DFT-r2SCAN predicts that the (001) orthorhombic Sc3 Se1 surface [Cmcm, orthorhombic] (t_film = 16.9 Å) has a density of states within about 0.2 eV of the Fermi level of 1.099 states/eV per atom.
r²SCAN+SOC gives the (100) tetragonal Pt2 Sc1 Sr1 Zn1 surface [I-4m2, tetragonal] (t_film = 8.3 Å) a density of states within about 0.2 eV of the Fermi level of 0.446 states/eV per atom.
r²SCAN+SOC gives the (100) surface of Nb5In2 [C2/m] (5.0 Å film) (remark: doubtful) a density of states within about 0.2 eV of the Fermi level of 1.137 states/eV per atom.
DFT-HSE06 gives a (11-20)-cut slab of C4 Ta2 W1 Zr1 (thickness ~8 Å, Nb replacing the outermost Ta atoms) a density of states within about 0.2 eV of the Fermi level of 0.320 states/eV per atom.